Crystal; System; Method; Remark; Switching barrier [meV per 8-atom cell]
monolayer NbOClI (NbOI2 type, ordered Cl/I bridges, metals paired across the chlorine bridges); uniform switching path, fixed lattice constants; r2SCAN+rVV10; not checked against measurements; 11.79